DFT results

Compound; Theory; log₁₀ of the Shockley-Read-Hall (SRH) carrier lifetime [s]
Cd defect in 2e17 cm⁻³ doped Ga17In19N36 of thickness 1000 nm; HSE06 multiphonon and radiative capture in SRH statistics; -5.85